Computed values

According to SOGGA11, Sc3FeO (Pm-3m) (-1% biaxial strain in the (111) plane) has a density of states within about 0.2 eV of the Fermi level of 1.186 states/eV per atom, a spin polarisation near the Fermi level of 19.50 %, a largest spin moment on one atom of 2.111 μB, an energy relative to the unstrained cell of 2.656 meV/atom and a mean in-plane stress, positive in tension of -1.989 GPa.

According to DFT-r2SCAN, CoB (Pnma, No. 62) (+3% (010) biaxial strain) has a density of states within about 0.2 eV of the Fermi level of 0.322 states/eV per atom, an energy relative to the unstrained cell of 20.81 meV/atom and a mean in-plane stress, positive in tension of 13.85 GPa.

According to DFT-PBEsol, GaCu₅Zr (P4/mmm, No. 123) has a density of states within about 0.2 eV of the Fermi level of 0.410 states/eV per atom.

At the DFT-r2SCAN level, Ti2GaN (R-3m) shows a density of states within about 0.2 eV of the Fermi level of 0.404 states/eV per atom and a mean Fermi velocity of 3.562 10⁵ m/s.

At the DFT (LDA) level, PtCu3 (Pm-3m) shows a density of states within about 0.2 eV of the Fermi level of 0.493 states/eV per atom and a mean Fermi velocity of 5.499 10⁵ m/s.

According to DFT-r2SCAN, Zn₄Ca (I4/mmm, No. 139) has a density of states within about 0.2 eV of the Fermi level of 0.466 states/eV per atom, a Drude plasma energy (mean over directions) of 7.442 eV, a Drude plasma energy (in the basal plane) of 7.606 eV, a Drude plasma energy (along c) of 7.102 eV, a resistivity times mean free path, ρλ (mean over directions) of 8.557 10⁻¹⁶ Ω m² and a resistivity times mean free path, ρλ (in the basal plane) of 7.872 10⁻¹⁶ Ω m².

According to DFT-PBEsol, SnZr₂N (R3̄m, No. 166) has a density of states within about 0.2 eV of the Fermi level of 0.470 states/eV per atom and a mean Fermi velocity of 5.868 10⁵ m/s.

At the DFT-PBEsol level, ZrSn2 (I4/mcm) (on the lattice of NbSn2) shows a density of states within about 0.2 eV of the Fermi level of 0.790 states/eV per atom.

At the DFT-PBEsol level, In₃Sb₂ (P3̄m1, No. 164) shows a density of states within about 0.2 eV of the Fermi level of 0.368 states/eV per atom, a Drude plasma energy (mean over directions) of 4.556 eV, a Drude plasma energy (in the basal plane) of 5.030 eV, a Drude plasma energy (along c) of 3.417 eV, a resistivity times mean free path, ρλ (mean over directions) of 20.23 10⁻¹⁶ Ω m² and a resistivity times mean free path, ρλ (in the basal plane) of 16.80 10⁻¹⁶ Ω m².

According to optB88-vdW, Sc3HfSn2N2 (P3m1) has a density of states within about 0.2 eV of the Fermi level of 0.371 states/eV per atom.

According to DFT-HSE06, Hf₃CO₂ (Immm, No. 71) (+2% (001) biaxial strain) has a density of states within about 0.2 eV of the Fermi level of 0.291 states/eV per atom, an energy relative to the unstrained cell of 10.35 meV/atom and a mean in-plane stress, positive in tension of 6.067 GPa.

According to DFT-HSE06, InRh₃ (Pm3̄m, No. 221) (keeping the Pt₃In lattice) has a density of states within about 0.2 eV of the Fermi level of 0.706 states/eV per atom and a mean Fermi velocity of 4.448 10⁵ m/s.